DFT results

- hydrogen-free a-SiOC containing 9 at.% carbon (Si₄₂C₁₀O₆₄ cell), reaction Si-O + HF → Si-F + H-O of one molecule with one Si-O bond, for one representative 1.63 Å Si–O bond, attacked Si coordinated by 4 O, leaving O by 2 Si, Si–O–Si angle 134°: transition-state theory on r2SCAN+rVV10 (remark: not checked against measurements; the glass is a bond-switching model; the attacked bond doesn't fully break; no tunnelling or back reaction) log10 of the prefactor in s⁻¹ (including the zero-point term, 900 °C) 12.8
- MgAl₂O₄ glass, reaction Al-O + H2O → Al-OH + H-O of one molecule with one Al-O bond, for one 1.83 Å Al–O bond chosen for its low-energy transition state, attacked Al coordinated by 4 O, leaving O by 3 Al, Al–O–Al angles 112° and 131° to that bond: transition-state theory on r2SCAN+rVV10 (remark: not checked against measurements; a learned potential made the glass; other bonds change too; no tunnelling or back reaction) log10 of the prefactor in s⁻¹ (including the zero-point term, 25 °C) 13.8, log10 of the prefactor in s⁻¹ (including the zero-point term, 400 °C) 13.4, log10 of the prefactor in s⁻¹ (including the zero-point term, 900 °C) 13.3
- amorphous Si₄₀O₄₀N₁₈C₁₀H₁₄ cell representing SiOCN with 11 at.% H, reaction Si-C + HF → Si-F + H-C of one molecule with one Si-C bond, at one 1.84 Å bond picked for a low transition state, with the attacked Si bonded to 2 O, 1 N and 1 C, and the leaving C to 4 Si at angles of 96°, 103° and 119° to the bond: transition-state theory on r2SCAN+rVV10 (remark: not checked against measurements; the glass is a bond-switching model; other bonds change too; the highest of 2 saddles; the H passes by way of another atom; a higher saddle may lie on the way; no tunnelling or back reaction) log10 of the prefactor in s⁻¹ (including the zero-point term, 900 °C) 11.5
- amorphous Si₅₂N₅₆H₁₆ (a model of Si-rich SiN:H at 13 at.% H concentration), reaction Si-H + HF → Si-F + H2 of one molecule with one Si-H bond, scissile bond 1.49 Å, one site picked for low product energy, Si reaction center bound to 1 H and 3 N, departing H bound to 1 Si: transition-state theory on r2SCAN+rVV10 (remark: not checked against measurements; the glass is a bond-switching model; no tunnelling or back reaction) log10 of the prefactor in s⁻¹ (including the zero-point term, 25 °C) 14.2, log10 of the rate constant in s⁻¹ (once the molecule is beside the bond, 400 °C) 4.3, log10 of the rate per bond in s⁻¹ (in equilibrium with the gas at 1 bar, 400 °C) -1.6, log10 of the prefactor in s⁻¹ (including the zero-point term, 400 °C) 13.6, log10 of the rate constant in s⁻¹ (once the molecule is beside the bond, 900 °C) 8.2, log10 of the rate per bond in s⁻¹ (in equilibrium with the gas at 1 bar, 900 °C) 1.7
- fluorine-doped silicate glass (SiOF) with 7 at% F (Si₃₆F₈O₆₈ supercell), reaction Si-O + HCl → Si-Cl + H-O of one molecule with one Si-O bond, for one representative 1.62 Å Si–O bond, attacked Si coordinated by 4 O, leaving O by 2 Si, Si–O–Si angle 142°: transition-state theory on r2SCAN+rVV10 (remark: not checked against measurements; the glass is a bond-switching model; the highest of 2 saddles; no tunnelling or back reaction) log10 of the prefactor in s⁻¹ (including the zero-point term, 900 °C) 11.2
- porous low-k organosilicate glass (SiCOH) with two methyl groups per three Si atoms (simulated as Si₂₇C₁₈O₄₅H₅₄), reaction Si-O + NH3 → Si-NH2 + H-O of one molecule with one Si-O bond, at one 1.63 Å bond in a bridge with Si–O–Si angle 138°, chosen for an energetically low product, nearest neighbours 3 O and 1 C for the attacked Si and 2 Si for the leaving O: transition-state theory on r2SCAN+rVV10 (remark: not checked against measurements; the glass is a bond-switching model; no tunnelling or back reaction) log10 of the prefactor in s⁻¹ (including the zero-point term, 25 °C) 11.0, log10 of the rate constant in s⁻¹ (once the molecule is beside the bond, 400 °C) -1.9, log10 of the rate per bond in s⁻¹ (in equilibrium with the gas at 1 bar, 400 °C) -4.7, log10 of the prefactor in s⁻¹ (including the zero-point term, 400 °C) 10.8, log10 of the rate constant in s⁻¹ (once the molecule is beside the bond, 900 °C) 3.4, log10 of the rate per bond in s⁻¹ (in equilibrium with the gas at 1 bar, 900 °C) -0.1
- a-SiO₂ (1 OH per 6 Si, Si₃₆O₇₅H₆ supercell), reaction Si-OH + HF → Si-F + H2O of one molecule with one Si-OH bond, at one 1.6 Å bond selected for low product energy, attacked Si coordinated by 4 O, leaving O by 1 H and 1 Si, Si–O–H angle 118°: transition-state theory on r2SCAN+rVV10 (remark: not checked against measurements; the glass is a bond-switching model; the highest of 2 saddles; no tunnelling or back reaction) log10 of the prefactor in s⁻¹ (including the zero-point term, 25 °C) 12.7, log10 of the rate constant in s⁻¹ (once the molecule is beside the bond, 400 °C) 4.1, log10 of the rate per bond in s⁻¹ (in equilibrium with the gas at 1 bar, 400 °C) -0.3, log10 of the prefactor in s⁻¹ (including the zero-point term, 400 °C) 12.0, log10 of the rate constant in s⁻¹ (once the molecule is beside the bond, 900 °C) 7.2, log10 of the rate per bond in s⁻¹ (in equilibrium with the gas at 1 bar, 900 °C) 2.1
- borophosphosilicate glass (Si₂₈B₆P₄O₇₅, B:P:Si = 3:2:14), reaction P=O + H2O → P(OH)-OH of one molecule with one P=O bond, at one 1.45 Å bond picked as typical, with the attacked P bonded to O at 1.45, O at 1.57, O at 1.57 and O at 1.58 Å, and the double bond's O to P at 1.45 Å, the 2nd of 2 such: transition-state theory on r2SCAN+rVV10 (remark: not checked against measurements; the glass is a bond-switching model; no tunnelling or back reaction) log10 of the prefactor in s⁻¹ (including the zero-point term, 25 °C) 13.6, log10 of the rate constant in s⁻¹ (once the molecule is beside the bond, 400 °C) -0.1, log10 of the rate per bond in s⁻¹ (in equilibrium with the gas at 1 bar, 400 °C) -1.5, log10 of the prefactor in s⁻¹ (including the zero-point term, 400 °C) 12.6, log10 of the rate constant in s⁻¹ (once the molecule is beside the bond, 900 °C) 5.0, log10 of the rate per bond in s⁻¹ (in equilibrium with the gas at 1 bar, 900 °C) 1.5
- hydrogenated amorphous silicon carbon nitride (SiCN:H) with 39 at.% H (model composition Si₃₆N₂₂C₂₈H₅₄), reaction Si-H + HCl → Si-Cl + H2 of one molecule with one Si-H bond, one representative scissile bond of 1.49 Å, first coordination shells: 2 H and 2 C around the attacked Si, 1 Si around the leaving H: transition-state theory on r2SCAN+rVV10 (remark: not checked against measurements; the glass is a bond-switching model; no tunnelling or back reaction) log10 of the prefactor in s⁻¹ (including the zero-point term, 25 °C) 12.7, log10 of the rate constant in s⁻¹ (once the molecule is beside the bond, 400 °C) 1.5, log10 of the rate per bond in s⁻¹ (in equilibrium with the gas at 1 bar, 400 °C) -1.3, log10 of the prefactor in s⁻¹ (including the zero-point term, 400 °C) 12.7, log10 of the rate constant in s⁻¹ (once the molecule is beside the bond, 900 °C) 6.4, log10 of the rate per bond in s⁻¹ (in equilibrium with the gas at 1 bar, 900 °C) 1.8
- a-SiOₓ (x = 1.5, Si₄₄O₆₆ model), reaction Si-O + HF → Si-F + H-O of one molecule with one Si-O bond, a 1.63 Å bond chosen as representative, in a 137° Si–O–Si bridge, with 3 O and 1 Si on the attacked Si and 2 Si on the leaving O: transition-state theory on r2SCAN+rVV10 (remark: not checked against measurements; the glass is a bond-switching model; no tunnelling or back reaction) log10 of the prefactor in s⁻¹ (including the zero-point term, 900 °C) 11.9
- carbon-bridged OSG (SiCOH) with bridging CH₂:O = 1:3 (model Si₃₂C₁₆O₄₈H₃₂), reaction Si-O + HBr → Si-Br + H-O of one molecule with one Si-O bond, for one representative 1.62 Å Si–O bond, attacked Si coordinated by 4 O, leaving O by 2 Si, Si–O–Si angle 144°: transition-state theory on r2SCAN+rVV10 (remark: not checked against measurements; the glass is a bond-switching model; the attacked bond doesn't fully break; no tunnelling or back reaction) log10 of the prefactor in s⁻¹ (including the zero-point term, 25 °C) 11.2, log10 of the rate constant in s⁻¹ (once the molecule is beside the bond, 400 °C) 2.7, log10 of the rate per bond in s⁻¹ (in equilibrium with the gas at 1 bar, 400 °C) -6.6, log10 of the prefactor in s⁻¹ (including the zero-point term, 400 °C) 11.9, log10 of the rate constant in s⁻¹ (once the molecule is beside the bond, 900 °C) 6.8, log10 of the rate per bond in s⁻¹ (in equilibrium with the gas at 1 bar, 900 °C) -1.3
- regular-density glassy SiO₂ (structure created by bond switching), reaction Si-O + HF → Si-F + H-O of one molecule with one Si-O bond, for one representative 1.63 Å Si–O bond, attacked Si coordinated by 4 O, leaving O by 2 Si, Si–O–Si angle 130°: transition-state theory on r2SCAN+rVV10 (remark: not checked against measurements; the glass is a bond-switching model; no tunnelling or back reaction) log10 of the prefactor in s⁻¹ (including the zero-point term, 25 °C) 13.3, log10 of the rate constant in s⁻¹ (once the molecule is beside the bond, 400 °C) 1.0, log10 of the rate per bond in s⁻¹ (in equilibrium with the gas at 1 bar, 400 °C) -2.1, log10 of the prefactor in s⁻¹ (including the zero-point term, 400 °C) 12.5, log10 of the rate constant in s⁻¹ (once the molecule is beside the bond, 900 °C) 5.7, log10 of the rate per bond in s⁻¹ (in equilibrium with the gas at 1 bar, 900 °C) 1.2